First-principles data

Crystal  Space group  Case  Functional  Remark  Result  measured
C8H6CrSe4  P-1  -  r2SCAN+rVV10  -  volume 15.9 Å³ per atom  -
AgRu  Pm-3m  -  DFT-HSE06  -  density of states within about 0.2 eV of the Fermi level 0.778 states/eV per atom; mean Fermi velocity 6.751 10⁵ m/s  -
NaScBi2O6  R3  -  revPBE0  -  theoretical smallest direct gap 2.378 eV  -
Cs2KIrO6  Fm-3m  -  DFT (LDA)  doubtful  hole mass (harmonic mean over directions) 4.870 m_e  -
Ga4P2AsSb  P3m1  -  SevenNet-l3i5 (machine-learned potential)  -  elastic constant C44 26.05 GPa; Poisson's ratio (Hill average) 0.283; Vickers hardness (empirical estimate) 4.479 GPa; longitudinal speed of sound in a polycrystal 4.545 km/s; transverse speed of sound in a polycrystal 2.499 km/s; elastic Debye temperature 289.6 K  -
Ga5N2PAs2  R3m  -  DFT-PBEsol  -  volume 17.4 Å³ per atom  -
Ni3Ir2PtCu9  Cm  -  PET-OMat-S (machine-learned potential)  -  bulk modulus 178 GPa  -
Na2CdGeSe2Te2  Fmm2  -  SevenNet-0 (machine-learned potential)  -  formation energy -0.60 eV per atom  -
LuInPbCl6  P312  -  DFT (LDA)  -  theoretical band gap 3.60 eV  -
triiron aluminide  I4/mmm  -3% isotropic strain within the (001) plane  OFR2  -  net magnetic moment 1.54 μB per atom  unstrained Fe3Al (Fm-3m): saturation moment per atom = 1.3 μB
Ca2Sc3O6  C2/m  -  MACE-MPA-0 (machine-learned potential)  -  bulk modulus 95 GPa  -
RuIrO4  Pmn21  +1.2% isotropic strain within the (001) plane  DFT (LDA)  -  theoretical band gap 0.00 eV  -